Simulation summary

RPBE run on Se diffusion along the Σ5 (310)[001] symmetric tilt grain boundary in fcc Ag (remark: the same calculation in r2SCAN missed its lab check) finished: substitutional Se energy relative to the most stable Se site there = 0.00 eV, energy of the Se–vacancy pair on the Ag lattice sites above the Se ground-state configuration there = 0.28 eV, energy difference between the Se interstitial or interstitialcy and the most stable state of Se there = 0.24 eV